Task: estimate the optB88-vdW//rev-vdW-DF2 result for the elementary step AlH(CH3)2Cl* + TiCl3* → Al(CH3)2Cl* + TiHCl3* on the Al-terminated (110) surface of γ-TiAl (remark: the same calculation in rev-vdW-DF2 missed its lab check; a bond is so stretched that an adsorbate may be little more than its pieces; the barrier may be far too high, as the path may not begin at the reactant's lowest pose; the path may not begin at the reactant's pose; no saddle, as the path falls straight to the products).
Answer: E_max(proposed path) − ΣE(separately adsorbed reactants) 0.42 eV

Q: What does r2SCAN meta-GGA give for an O atom (bonded to 1 Ga and 3 Zn; 2.84 Å from the defect) at an O vacancy (charge 0; the missing O was bonded to 1 Ga and 3 Zn; nearest metals Zn at 1.3 Å, Zn at 1.6 Å, Zn at 1.8 Å, Ga at 2.3 Å and Zn at 3.3 Å) in a-GaZnO (Ga:Zn = 1:5) (remark: not checked against measurements; a learned potential made the glass; with the core hole its sign may differ)?
A: The O 1s binding energy shift in the initial-state approximation, relative to the O mean in the pristine film is -0.10 eV and the initial-state O 1s core-level binding energy shift relative to the same atom in the defect-free structure is 0.14 eV.

Q: What does HSE06 on r²SCAN geometries give for an O atom (bonded to 2 In, 1 Ga and 1 Zn at 1.98 to 2.21 Å) in amorphous 4:1:1 indium-gallium-zinc oxide (undefected host, quenched structure no. 4) (remark: such values missed their lab check; a learned potential made the glass)?
A: The NQCC C_Q for ¹⁷O is -2.69 MHz.

Task: estimate the B3LYP-D4/C-PCM with no outer waters result for aqueous [ZrCl6]²⁻ (octahedral, singlet).
Answer: Zr–Cl bond length 2.502 angstrom

Task: estimate the LAK on r²SCAN geometries result for an O atom (bonded to 2 Ga and 2 Zn; 3.36 Å from the defect) at an O vacancy holding two H (charge 0; as two H on metals; the missing O was bonded to 1 Ga and 3 Zn; nearest metals Zn at 1.6 Å, Ga at 1.9 Å, Zn at 1.9 Å, Zn at 3.0 Å and Zn at 3.2 Å) in a-GaZnO (Ga:Zn = 1:2) (remark: such values missed their lab check; a learned potential made the glass).
Answer: NQCC C_Q for ¹⁷O 3.42 MHz

Q: What does scalar-relativistic r²SCAN give for a single gas-phase pair of neutral Y and Ag atoms (most stable electronic state found, plus sign indicates excess positive charge on the Ag side)?
A: The dipole moment at R = 0.3 Å is 2.77 D, the dipole moment at R = 0.35 Å is -1.35 D, the dipole moment at R = 0.4 Å is 1.38 D, the dipole moment at R = 0.45 Å is -1.65 D, the dipole moment at R = 0.5 Å is -1.90 D and the dipole moment at R = 0.6 Å is -3.97 D.

Task: estimate the r2SCAN meta-GGA result for an In atom (neighbours O at 2.03, 2.17, 2.18, 2.18 and 2.20 Å; nearest metal Zn at 2.77 Å; 2.17 Å from the defect) at an O vacancy (charge +1; the missing O was bonded to 1 In, 1 Ga and 1 Zn; nearest metals Zn at 1.7 Å, Ga at 2.0 Å, In at 2.2 Å, Ga at 2.8 Å and Zn at 3.5 Å) in amorphous In-Ga-Zn oxide (In:Ga:Zn = 2:1:1) (remark: not checked against measurements; a learned potential made the glass; it may ionize in a larger cell; this method's Ga and In couplings were 30 to 70% too small in two measured radicals; the isotropic part lacks core polarization; this form is never the stable one in HSE06).
Answer: ¹¹⁵In isotropic hyperfine coupling constant 471 MHz, weakest principal hyperfine coupling to the indium-115 nucleus 430 MHz, intermediate-magnitude principal value of the ¹¹⁵In hyperfine tensor 432 MHz and largest-magnitude principal value of the ¹¹⁵In hyperfine tensor 550 MHz

Q: What does a collision-limit estimate on ωB97M-V//PBE0-D3(BJ) give for the gas-phase reaction NbF → Nb + F (remark: not checked against measurements; spin-orbit coupling is treated only roughly)?
A: The upper bound on log10(k∞/s⁻¹) at 200 °C is -47.3, the upper bound on log10(k∞/s⁻¹) at 300 °C is -36.4 and the upper bound on log10(k∞/s⁻¹) at 400 °C is -28.7.

Q: What does CCSD(T)//ωB97X-D3(BJ) give for the gas-phase dissociative ionization e⁻ + SiH3Et → SiH3 + C2H5⁺ + 2 e⁻ (remark: not checked against measurements)?
A: The thermochemical threshold E_th(0 K) is 11.66 eV.

Q: What does r²SCAN+rVV10 give for the reaction Al (adatom) + Si (top layer) → Al (top layer) + Si (adatom) (incorporation of an adatom) on 2×1-reconstructed clean Si(001) surface at −3.0% biaxial in-plane strain (in-plane supercell area 2.22 nm²) (remark: includes a rearrangement of the surface)?
A: The mean adatom–host bond distance for aluminum is 2.49 angstrom.

Q: What does LAK on r²SCAN geometries give for an O atom (bonded to 2 In and 1 Ga; 3.61 Å from the defect) at an O vacancy (charge +2; the missing O was bonded to 2 In and 2 Ga; nearest metals Ga at 2.0 Å, In at 2.4 Å, In at 3.0 Å, Ga at 3.1 Å and In at 3.3 Å) in a-InGaO (In:Ga = 1:5) (remark: such values missed their lab check; a learned potential made the glass; includes a lasting rearrangement of the glass)?
A: The NQCC C_Q for ¹⁷O is 5.68 MHz.

Q: What does r2SCAN meta-GGA give for an O atom (neighbours Ga at 1.84 Å (which has 4 O), Ga at 1.85 Å (4 O), Zn at 1.97 Å (4 O)) in amorphous In-Ga-Zn oxide (In:Ga:Zn = 1:3:2) (defect-free, quenched sample 2) (remark: not checked against measurements; a learned potential made the glass)?
A: The O 1s binding energy shift in the initial-state approximation, relative to the O mean in the pristine film is 0.41 eV.

Task: estimate the B3LYP-D4/C-PCM with no outer waters result for the aqueous species Zn(NCS)(H2O)5⁺ (octahedral, singlet, ligand bound by 1 N; ligand, in any protonation state: thiocyanate).
Answer: highest normal-mode frequency (harmonic) 3829 1/cm

Q: What does r2SCAN meta-GGA give for an O atom (bonded to 1 In and 2 Ga; 2.69 Å from the defect) at an O vacancy (charge 0; the missing O was bonded to 1 In, 2 Ga and 1 Zn; nearest metals Ga at 1.6 Å, In at 1.6 Å, Zn at 1.9 Å, Ga at 3.2 Å and Ga at 3.2 Å) in amorphous 1:2:1 indium-gallium-zinc oxide (remark: such values missed their lab check; a learned potential made the glass; includes a lasting rearrangement of the glass)?
A: The NQCC C_Q for ¹⁷O is 5.36 MHz and the asymmetry parameter of the nuclear quadrupole interaction is 0.01.

Task: estimate the rev-vdW-DF2 result for the band of the bend of OH bonded to Si (the lower in wavenumber of 2 such; one mode per cell) at the reacting site after the step O-HfCl3* + NH3 → O-HfCl2(NH2)* + HCl (earlier: HfCl4 binds at O-H and loses Cl as HCl) on Q³ α-cristobalite SiO2(101) surface (4.9 SiOH nm⁻²) (1.6 nm² per periodic cell) (remark: such values missed their lab check in r2SCAN+rVV10; the product may have lower forms; less sure, as it couples to atoms that were held).
Answer: harm. freq. 854 1/cm

Q: What does PBE0-D3(BJ)//ωB97X-D3(BJ) give for the reactant complex of the gas-phase reaction Hf(N(CH3)2)3Cp + HOSiH2OSiH2OH → Hf(OSiH2OSiH2OH)(N(CH3)2)3 + CpH (singlet; path: proton relay through the neighboring OH; second reactant: a molecular model of a pair of neighbouring silanols; surface modeled: silica) (remark: not checked against measurements)?
A: The relative enthalpy at 298 K (vs. separated reactants) is -77.1 kJ mol⁻¹.